Computed values

compound & symmetry & system & functional & remark & result \\
\hline
In2GaAlP4 & Pmm2 & - & DFT-PBE & - & volume per atom 23.5 Å³/atom \\
Ga2ScAlAs4 & Pm & 1/1 superlattice & DFT-PBE & - & CBM effective mass 0.06 mₑ \\
Ag2PdSn & Pmn2_1 & - & PET-OMat-S (machine-learned potential) & - & formation energy per atom -0.19 eV atom⁻¹ \\
ZnHfO3 & R-3c & - & PBE0@PBE & - & theoretical VBM–CBM gap 6.05 eV \\
VSnS4 & P-3m1 & - & PBE+D3(BJ) & - & net magnetization 0.17 μ_B/atom \\
titanium diselenide & - & two-dimensional crystal, two monolayers in the same orientation, selenium above selenium & WC & - & IP 5.97 eV \\
GeBiSbSe4 & - & two-dimensional crystal & PET-OMAD-S (machine-learned potential) & doubtful: it includes the strain energy of another functional's geometry & formation energy per atom -0.26 eV atom⁻¹ \\
In2PAs & P-4m2 & - & PET-MAD-S 1.6 (machine-learned potential) & - & volume per atom 27.0 Å³/atom \\